## amorphous form of InGaZnO4, In atom (bonded to 6 O; 3.64 Å from the defect) at an O vacancy (charge +2; the missing O was bonded to 2 In and 1 Zn; nearest metals In at 1.9 Å, In at 2.3 Å, Zn at 2.4 Å, Ga at 3.4 Å and Ga at 3.5 Å)
r²SCAN results
remark: not checked against measurements; a learned potential made the glass; includes a lasting rearrangement of the glass; without the cell's charged background, about 0.2 eV higher per unit of positive charge; with the core hole its sign may differ
In 1s BE shift (initial state only) vs. mean In BE of the defect-free film: 0.03 eV
In 1s binding energy shift without final-state effects, relative to the same atom in the absence of the defect: 0.09 eV

## C at the Σ19 (116)[1-10] symmetric tilt grain boundary in bcc Mo, interstitial, 1.63 solute atoms per nm²
r2SCAN + Landauer transport results
remark: this method missed its lab check on pure metals' clean boundaries; may not be converged
added area-specific resistance vs. the undoped boundary: -0.087 fΩ m²
specific resistance: 0.764 fΩ m²
average reflection probability R: 48.5 %
Landauer conductance divided by cross-sectional area: 0.6355 ×10¹⁵ S/m²

## gas-phase ion-pair formation e⁻ + TMDSO → CH3SiHOSiH(CH3)2⁺ (rearranged) + CH3⁻ + e⁻, parent molecule: 1,1,3,3-tetramethyldisiloxane
CCSD(T)//ωB97X-D3(BJ) results
remark: not checked against measurements
thermochemical threshold at 0 K: 10.13 eV

## Hf0.5Zr0.5O2:(La,W) in the polar Pca2₁ phase, on 12.5% and 6.25% of cation sites respectively, zero stress, single Hf13Zr13La4W2O64 SQS, single domain, axis 1 ∥ long axis, axis 3 ∥ P (fluorite reference)
LDA results
remark: not checked against measurements
e33 piezoelectric coefficient: -1.84 C m⁻²
e31 piezoelectric coefficient: -0.90 C m⁻²
e32 piezoelectric coefficient: -0.72 C m⁻²
e15 piezoelectric coefficient: -0.06 C m⁻²
e24 piezoelectric coefficient: 1.15 C m⁻²